Simulation summary

compound  case  functional  remark  result
otherwise bare Si(001)-2×1  band of the bend of GeH bonded to three Si (2 modes per cell) at the reacting site before the step H* + H* → H2(g) (at neighbouring atoms of two dimers in one row (Si-H and Ge-H)), 2.4 nm² cell  GGA-PBEsol  -  intensity-weighted average harmonic wavenumber 540 cm^-1
amorphous SiO₂ with a surface OH density of 4.1 nm⁻²  band of the bend of OH bonded to Si (mixed with the Si-O stretch of OH bonded to Si; motion of the slab's own bonds; the lower in wavenumber of 2 such; one mode per cell) at the reacting site before the step O-H* + O-SiH3* → (O)2SiH2* + H2 (earlier: SiH3(NiPr2) binds at O-H and loses NiPr2 as HNiPr2), 1.5 nm² cell  GGA-PBEsol  such values missed their lab check in r2SCAN+rVV10; one small patch, and a learned potential made the glass  harmonic normal-mode frequency 1051 cm^-1